ZnP₂ in R3m was studied in rev-vdW-DF2 (remark: without LO-TO splitting), where its highest-frequency Γ mode without LO–TO splitting equals 390 cm-1.

Ta₃MoN₂ in P3m1 (-1.5% (0001) biaxial strain) was studied in HSE, where its volume equals 12.8 Å³ per atom.

Within SCAN, BiMoN3 in Ama2 is found to have an electron effective mass m* of 0.41 mₑ.

Within HSE, NaCaCoH₆ in F4̄3m is found to have a formation energy of -0.47 eV atom⁻¹.

Within GGA-PBEsol, CGe₁₁Si₂ in R3m is found to have a formation energy of 0.20 eV atom⁻¹.

Ag₂SiSeTe₂ in Cmc2₁ (-1.6% (100) biaxial strain) was studied in PBE0, where its theoretical E_gap equals 1.94 eV.

Ag₅CuO₂Te in P4/mmm was studied in MACE-MPA-0 (machine-learned potential) (remark: without LO-TO splitting), where its highest-frequency Γ mode without LO–TO splitting equals 561 cm-1.

YTiPt₆ in P4/mmm was studied in MACE-MPA-0 (machine-learned potential), where its volume equals 16.5 Å³ per atom.

Within rev-vdW-DF2, VSn₃S₂Se₆ in P2/m is found to have a net magnetization of 0.08 Bohr magnetons per atom.

double perovskite Ba₂CdWO₆ was studied in RS-DDH, where its theoretical minimum direct energy gap equals 5.128 eV.

Sc₂PdPt in P4/mmm was studied in r²SCAN, where its volume equals 17.8 Å³ per atom.

Within PET-OMat-S (machine-learned potential), Hf₃Pt in Cmcm is found to have an incompressibility of 127 GPa.

Within r²SCAN, Sn₉Si₇ in P3m1 (P = 6 GPa) is found to have a volume of 25.7 Å³ per atom.

Ru₃Co₂Rh₃ in Pmm2 was studied in GGA-PBEsol, where its net magnetization equals 0.26 Bohr magnetons per atom.

Zr₂TiS₃Se₃ in R3 ([112̄0] axis strained uniaxially by +1%) was studied in vdW-DF3-opt2, where its theoretical minimum direct energy gap equals 0.637 eV.

Within HSE, ErZrCo2 in Fm-3m (-3% biaxial strain in the (110) plane) is found to have a volume of 17.3 Å³ per atom.